{"formula": "low quartz (SiO2)", "case": "selenium on the oxygen site", "xc": "r2SCAN with HSE06 band edges", "remark": "a charge may not be stable; the carriers may be the host's own", "most positive stable charge state [e]": 2, "lowest stable charge state q [e]": -2}
{"formula": "clean CoSi2(111) with the surface stacking sequence Si/Co/Si", "case": "F atom (in F5W; bonded to W, and to Si of the surface; one of 2 alike) of reacted WF6 (split into F5W (on Co and Si) and F (on Si)), surface coverage 0.91 nm⁻²", "xc": "r2SCAN+rVV10", "remark": "other products may be lower", "d(F–W) [Å]": 2.32, "r(F_ads–Si_surf) [Å]": 1.68, "height relative to the topmost heavy atom of the surface before adsorption [Å]": 1.7}
{"formula": "Rh(cyclo[CCHCHCHCH])(cod) adsorbed on Rh(111)", "case": "cod: 1,5-cyclooctadiene", "xc": "rev-vdW-DF2", "shortest Rh-Rh bond length at the adsorbate/surface interface [Å]": 2.65, "shortest adsorbate-to-substrate C–Rh bond distance [Å]": 2.04, "longest Rh-C bond length in the adsorbate [Å]": 2.34, "r_max(C–C), adsorbate-internal bonds [Å]": 1.54}
{"formula": "[MoO(HO2)(O2)2(H2O)]⁻(aq)", "case": "roughly pentagonal bipyramidal, singlet, ligand bound by 5 O, protonated at O; ligand, in any protonation state: peroxide", "xc": "ωB97M-V/SMD//B3LYP-D4 with no outer waters", "HOMO level [eV]": -9.520, "LUMO level (possibly a diffuse orbital) [eV]": 0.569, "solvation free energy (continuum model) [kJ/mol]": -290.5, "μ about the COM [D]": 6.90}